BaSc2HfO6 (space group Pmc2_1, #26) was studied in HSE12, where its computed widest gap near the Fermi level equals 5.718 eV and its computed gap between filled and empty levels equals 5.718 eV.
The (010) face of Nb2RhAu2 (space group Immm, #71) (8.0-Å-thick slab) was studied in HISS+SOC, where its computed band gap equals 0.0 eV.
Within r²SCAN, the point defect Br_Te (site 1 of 2) in Zn4S2SeTe (space group P3m1, #156) (1 out of 8) is found to have a lattice constant a of 3.990 Å, a lattice constant c of 26.21 Å, a mean distance from the doped site to its 4 nearest neighbours of 2.711 Å and a change in volume per atom of 0.302 %.
The point defect Al_Sn in Mg2SnZnO4 (space group Pm, #6) (1 out of 4) was studied in mBEEF (remark: doubtful: it includes the strain energy of another functional's geometry), where its substitution energy equals -3.8 eV.
Within r²SCAN, the (100) surface of LaZn2GaAl (space group Imm2) (10.5 Å film) is found to have a density of states within about 0.2 eV of the Fermi level of 0.520 states/eV per atom.
The (001) face of InTeS (space group Cmcm, #63) (14.2-Å-thick slab) was studied in mBEEF, where its density of states within about 0.2 eV of the Fermi level equals 0.274 states/eV per atom.
Within PBEsol, the (101) surface of BaCa (space group P4/nmm) (8.3 Å film) is found to have a work function of 2.6 eV.
Within HSE12, Ga3PAs2 (space group Cmc2_1, #36) is found to have a computed smallest direct gap of 1.810 eV.
Within HSE06, the (010) surface of ScBi2AlO6 (space group P21/c) (5.6 Å film) is found to have an ionization potential of 5.9 eV.
The point defect Zn_In in Hf5In2 (space group P-1, #2) (1 out of 8) was studied in PBEsol, where its substitution energy equals 0.4 eV.
Within PBEsol+D3(BJ), Mg2Au (space group Pnma, #62) is found to have a density of states within about 0.4 eV of the Fermi level of 0.334 states/eV per atom.
Within SevenNet-0 (machine-learned potential), La3UAs4 (space group Pm-3m, #221) is found to have a volume of 28 Å³/atom.